The complex formed by a boron atom occupying an aluminum lattice site and a magnesium atom occupying an aluminum lattice site in AlN (charge +1, spin 1, about Cs symmetry, nucleus: Al with 4 N at 1.87 to 1.91 Å, 5.88 Å from the atom with the most spin, mean of 2 alike) was studied in DD-PBE0 on HSE06 geometries (remark: the isotropic part lacks core polarization), where its ²⁷Al isotropic hyperfine coupling constant equals -12.6 MHz and its axial part b of the aluminum-27 hyperfine interaction (A∥ = A_iso + 2b) equals 0.48 MHz.
Within DD-PBE0 on HSE06 geometries, Pd on Al's site in α-Al2O3 (R-3c) (charge 0, spin 1/2, about C1 symmetry, nucleus: Al with 6 O at 1.85 to 1.98 Å, 2.81 Å from the atom with the most spin) (remark: the isotropic part lacks core polarization) is found to have a ²⁷Al isotropic hyperfine coupling constant of -5.10 MHz and an axial part b of the aluminum-27 hyperfine interaction (A∥ = A_iso + 2b) of 0.62 MHz.
The complex formed by an aluminum atom occupying a zirconium lattice site and a fluorine atom occupying an oxygen lattice site in ordered Hf0.5Zr0.5O2 (#7) (polar orthorhombic phase, Hf and Zr in alternate (001) planes, charge -1, spin 1/2, on the O site with 1 Hf and 2 Zr at a mean 2.11 Å, about C1 symmetry, nucleus: Al with 5 O at 1.90 to 1.98 Å and 1 F at 1.93 Å, part of the defect, 3.95 Å from the atom with the most spin) was studied in DFT-HSE06 (remark: the isotropic part lacks core polarization), where its ²⁷Al isotropic hyperfine coupling constant equals -0.56 MHz and its axial part b of the aluminum-27 hyperfine interaction (A∥ = A_iso + 2b) equals -0.26 MHz.
The complex formed by an aluminum atom occupying an indium lattice site and a nitrogen atom occupying an oxygen lattice site in bixbyite In2O3 (charge 0, spin 1/2, on the In site with 6 O at a mean 2.18 Å, about C1 symmetry, nucleus: Al with 5 O at 1.96 to 2.02 Å and 1 N at 2.01 Å, part of the defect, 2.01 Å from the atom with the most spin) was studied in DFT-HSE06 (remark: the isotropic part lacks core polarization), where its ²⁷Al isotropic hyperfine coupling constant equals -26.6 MHz and its axial part b of the aluminum-27 hyperfine interaction (A∥ = A_iso + 2b) equals 0.60 MHz.